Calculated properties

Task: estimate the r2SCAN result for La2Pd8Sb (space group Amm2).
Answer: 450 nm reflectance 53 %, 550 nm reflectance 56 %, 633 nm reflectance 58 % and 650 nm reflectance 58 %